Calculated properties

Formula, Space group, Case, Functional, Remark, Result
BaCuSi2O6, I4/mmm, "neutral Cu-on-Si antisite, 40-atom cell, from the pure elements", PBEsol, doubtful, defect formation energy 8.11 eV
Cu2O3, Fdd2, "(010) surface, 11.9 Å film", r²SCAN+D3(BJ), -, E_vac − E_CBM 6.77 eV
Cd3AsI3, "Pm, No. 6", "substitutional Zn on the Cd site (site 3 of 3), on 1 of 12 sublattice sites", r²SCAN+SOC, -, calculated width of the largest electronic gap close to EF 1.425 eV; calculated electronic gap between occupied and empty levels 1.425 eV
MnFe2CoNi2, "P4mm, No. 99", -, HSE06, doubtful: it includes the strain energy of another functional's geometry, E_form 0.08 eV per atom
Mg2Ga3AlO8, "C2/m, No. 12", "neutral interstitial Li, 28-atom supercell, elemental reference states", optB86b-vdW, doubtful: it includes the strain energy of another functional's geometry, defect formation energy 2.37 eV
CaScTiPt2, I-4m2, "(100) surface, 8.7 Å film", SevenNet-0 (machine-learned potential), -, surface energy 0.85 J m⁻²
SrV3O7, "Pmmn, No. 59", -, LDA+U, -, largest local magnetic moment (spin contribution) 1.036 Bohr magnetons
Cu3BiS4, "Pmn21, No. 31", -, PBEsol, without LO-TO splitting, highest Γ-point phonon frequency 321 cm^-1
Nb14PtSn, "Cmmm, No. 65", -, PBEsol, -, bulk modulus B 188 GPa
PbSn5Se6, "C2/m, No. 12", "neutral interstitial F, 36-atom supercell, elemental reference states", r²SCAN, "doubtful: the cells may differ in a second way, such as a distortion that only some of them made, so their differences needn't come from the stated change", defect formation energy -2.63 eV
CaAuIn2, "Cmcm, No. 63", "substitutional Sr on the Ca site, on 1 of 8 sublattice sites", MS0, doubtful: it includes the strain energy of another functional's geometry, substitution energy E_sub 0.09 eV
Zr2N2Se, P63/mmc, "(10-11) surface, 12.2 Å film", r²SCAN+rVV10, -, calculated energy gap 1.39 eV
Fe6CoPt2Ni, "P4mm, No. 99", "(110) surface plane, film thickness 3.8 Å", HSEsol, -, calculated energy gap 0.00 eV
Hf3ZnO, "Cmcm, No. 63", "substitutional Ni on the Zn site, on 1 of 6 sublattice sites", PBEsol, -, substitution energy E_sub -0.49 eV
YScIr, "Pnma, No. 62", "(010) surface plane, film thickness 12.7 Å", r²SCAN, -, D(E) averaged from about 0.2 eV below to about 0.2 eV above EF 0.840 states/eV per atom
Pb3STeSe, C2/m, -, PBEsol, -, G_VRH 28.24 GPa; isotropic Young's modulus in the Voigt–Reuss–Hill (VRH) scheme 71.61 GPa; frequency of the highest optical mode at Γ in the computed cell 187.3 cm^-1; ΔH_mix relative to Pb3STe2 (P-3m1) and Pb3SSe2 (P-3m1) 13.10 meV/atom; Poisson's ratio (Voigt–Reuss–Hill average) 0.268; polycrystalline longitudinal sound velocity 3.296 km/s
SrNiIn4, "Cmcm, No. 63", "(110) surface plane, film thickness 12.9 Å", r²SCAN, -, work function φ 3.48 eV
nickel tantalate (NiTa2O6), "P42/mnm, No. 136", "substitutional Rh on the Ni site, on 1 of 4 sublattice sites", r²SCAN, -, "unit-cell parameter a 4.748 Å; c 9.099 Å; doped-site bond distance d_avg, averaged over the 6 nearest neighbours 2.083 Å; ΔV_atom/V_atom 0.681 %"
Ti2ZnO, "P21/m, No. 11", "neutral Ti self-interstitial, 32-atom simulation cell", PBEsol, -, D(E) averaged from about 0.4 eV below to about 0.4 eV above EF 0.656 states/eV per atom
Ni3Si4, "R-3m, No. 166", "substitutional Ge on the Si site (6-fold site), on 1 of 16 sublattice sites", LDA, doubtful: it includes the strain energy of another functional's geometry, substitution energy E_sub 0.34 eV
Bi2Sb4SeTe8, -, two-dimensional (2D) nanosheet, r²SCAN, doubtful, E_vac − E_CBM 4.28 eV
C14 TiZn2, P63/mmc, "(10-10) surface, 4.3 Å film", PBEsol+DMFT, -, largest local d moment surviving at long times in the paramagnet 0.847 Bohr magnetons; maximum instantaneous local moment of a d shell 1.914 Bohr magnetons; quasiparticle mass enhancement factor m*/mb 1.677
W6Mo, Fmmm, -, PBEsol, -, D(E) averaged from about 0.4 eV below to about 0.4 eV above EF 0.528 states/eV per atom; G_VRH 158.2 GPa; isotropic Young's modulus in the Voigt–Reuss–Hill (VRH) scheme 407.0 GPa; Poisson's ratio (Voigt–Reuss–Hill average) 0.286
Ca4GaSb, "P4/mmm, No. 123", "neutral vacancy on the Sb sublattice, 24-atom simulation cell", r²SCAN, -, D(E) averaged from about 0.4 eV below to about 0.4 eV above EF 0.374 states/eV per atom
sodium antimony disulfide (NaSbS2), -, "film, in (001) orientation,, thickness ≈ 11 Å", optB86b-vdW, -, ionisation energy 4.72 eV
Cs2TiF4Cl2, C2/m, "(010) surface, 6.9 Å film", r²SCAN, -, E_vac − E_CBM 3.46 eV
Zn5STe4, "Imm2, No. 44", -, r²SCAN+SOC, doubtful: it includes the strain energy of another functional's geometry, E_form -0.61 eV per atom
Y2PtSi, Amm2, "(010) surface, 4.0 Å film", rev-vdW-DF2, doubtful: it includes the strain energy of another functional's geometry, surface energy 1.46 J m⁻²
BaNb4O6, "Cmmm, No. 65", "substitutional Cl on the O site (4-fold site), on 1 of 18 sublattice sites", PBEsol, -, substitution energy E_sub 5.57 eV
UWN4, "P4/mmm, No. 123", -, HSE06, -, D(E) averaged from about 0.4 eV below to about 0.4 eV above EF 0.154 states/eV per atom
BeHg5Te6, "Cm, No. 8", "(010) surface plane, film thickness 20.2 Å", SevenNet-l3i5+D3(BJ) (machine-learned potential), -, surface energy 0.26 J m⁻²
Sn3P4, "R-3m, No. 166", "(11-20) surface plane, film thickness 8.2 Å", HSE06, -, ionisation energy 4.91 eV